Computed values

compound & symmetry & theory & incompressibility [GPa] & experiment \\
\hline
Ti2VSe4 & C2/m & r²SCAN & 67 & - \\
CoIrGa$_{2}$ & P4/mmm & r²SCAN & 212 & - \\
Ba$_{4}$SeSI$_{2}$ & P2/m & r2SCAN+rVV10 & 34 & - \\
Tl2MoBr6 & I4/m & r2SCAN+U+rVV10 & 22 & - \\
Mg$_{3}$PdGa$_{3}$ & C2/m & r²SCAN & 65 & - \\
Nd₃CuSnSe₇ & P6₃, #173 & r2SCAN+rVV10 & 55 & - \\
BaMg2(BO3)2 & P-1 & r²SCAN & 70 & - \\
Ag7Zn & Fm-3m & r²SCAN & 104 & - \\
C$_{16}$H$_{16}$BLiO$_{20}$ & I$\bar{4}$ & r2SCAN+rVV10 & 12 & - \\
CdIn$_{4}$P$_{4}$S & R3m & r2SCAN+rVV10 & 69 & - \\
IrN$_{2}$ & P2$_{1}$/c & r²SCAN & 367 & bulk modulus = 428 GPa \\
Sc$_{6}$RhIr$_{5}$ & Cmmm & r²SCAN & 176 & - \\
Nb$_{3}$Br$_{8}$ & P$\bar{3}$m1 & r2SCAN+rVV10 & 32 & - \\
Gd$_{3}$Cu$_{4}$Sn$_{4}$ & Immm & r²SCAN & 87 & - \\
AgSb(SO$_{4}$)$_{2}$ & R$\bar{3}$ & r²SCAN & 45 & - \\
BaFTe$_{2}$Y & P4/mmm, #123 & r2SCAN+rVV10 & 51 & - \\
Sc2ZrCu9 & R-3m & r²SCAN & 134 & - \\
Sc$_{8}$Ag$_{2}$Sn & C2/m & r²SCAN & 68 & - \\
Ba$_{6}$In$_{2}$OF & Fm$\bar{3}$m & r2SCAN+rVV10 & 32 & - \\
RhAl$_{6}$Si$_{2}$ & P$\bar{6}$2m & r²SCAN & 107 & - \\
BaPdF4 & I4/mcm & r²SCAN & 62 & - \\
WNi$_{6}$Cu & P4/mmm & r²SCAN & 235 & - \\
Pr$_{2}$BiO$_{2}$ & I4/mmm & r²SCAN & 67 & - \\
SrPd4AlSn2 & R-3m & r²SCAN & 80 & - \\